We ran r²SCAN on AlZrPt2 (P6_3/mmc) and found that its shear modulus μ is 71.7 GPa and its E-modulus is 191 GPa. We ran r²SCAN+rVV10 on AlRbF4 (I4/mcm) and found that its shear modulus μ is 28 GPa and its E-modulus is 72 GPa. When Ru4Na3P4 (I4/mmm) is calculated with r²SCAN, the shear modulus μ is 56 GPa and the E-modulus is 141 GPa. We ran r²SCAN on MoTi4Si2B (Fmmm) and found that its shear modulus μ is 108 GPa and its E-modulus is 268 GPa. When Li6NH3 (C2/c) is calculated with PBE, the shear modulus μ is 15 GPa and the E-modulus is 36 GPa. We ran r²SCAN on Zn2Au4Mn2Cs (C2/m) and found that its shear modulus μ is 23 GPa and its E-modulus is 62 GPa. We ran r²SCAN on CuBaAgO4 (C2/m) and found that its shear modulus μ is 28 GPa and its E-modulus is 72 GPa. When MnReB (Pnma) is calculated with PBE, the shear modulus μ is 165 GPa and the E-modulus is 421 GPa. We ran r²SCAN on Pd4NdSb12 (Im-3) and found that its shear modulus μ is 19 GPa and its E-modulus is 53 GPa. When NiKAsO4 (R-3) is calculated with r²SCAN+rVV10, the shear modulus μ is 31 GPa and the E-modulus is 81 GPa. We ran r²SCAN+rVV10 on GaCu2Se2I (Cmc2_1) and found that its shear modulus μ is 24.7 GPa and its E-modulus is 65.5 GPa. We ran r²SCAN+rVV10 on Bi3EuCaLi5 (I4mm) and found that its shear modulus μ is 26 GPa and its E-modulus is 62 GPa. We ran r²SCAN on V2Cs2O5 (C2/m) and found that its shear modulus μ is 29 GPa and its E-modulus is 75 GPa. We ran r²SCAN on layered NbLiO2 and found that its shear modulus μ is 111 GPa and its E-modulus is 273 GPa. When LiF (Amm2) is calculated with r²SCAN+rVV10, the shear modulus μ is 24 GPa and the E-modulus is 57 GPa. Measurements on LiF (Fm-3m) find a shear modulus of 49 GPa and a Young's modulus of 110 GPa. We ran r²SCAN on FeCoSe4 (P2/m) and found that its shear modulus μ is 74 GPa and its E-modulus is 181 GPa. When Cs2C7N10 (P1) is calculated with r²SCAN+rVV10, the shear modulus μ is 14 GPa and the E-modulus is 35.4 GPa. When NaBrF4 (I4/mcm) is calculated with r²SCAN, the shear modulus μ is 17.1 GPa and the E-modulus is 44 GPa. We ran r²SCAN on ScAgP2S6 (P-31c) and found that its shear modulus μ is 12 GPa and its E-modulus is 30 GPa. We ran r²SCAN on ErNi4P2 (P42/mnm) and found that its shear modulus μ is 86 GPa and its E-modulus is 225 GPa. When BiRb2Cs (Fm-3m) is calculated with r²SCAN+rVV10, the shear modulus μ is 8 GPa and the E-modulus is 20 GPa. When Co4LaB4 (P4_2/n) is calculated with PBE, the shear modulus μ is 110.5 GPa and the E-modulus is 281 GPa. We ran r²SCAN on YSe2 (P2_1/c) and found that its shear modulus μ is 42 GPa and its E-modulus is 106 GPa. When GaCo4Ca2P3 (Amm2) is calculated with r²SCAN, the shear modulus μ is 72 GPa and the E-modulus is 169 GPa.